Calculated properties

Formula; Case; Functional; Remark; Result
a-O0.6667Hf0.3333; Ag atom occupying a Hf site (AgHf), mean across sites; HSE06; "this method failed its lab check; a learned potential made the glass"; effective correlation energy U (charge -2) 0.61 eV
amorphous Ga2O3; electrons trapped by the film itself, mean over sites; HSE06; "this method failed its lab check; a learned potential made the glass; only 1 of 6 sites gave a value"; effective correlation energy U (charge -1) -1.99 eV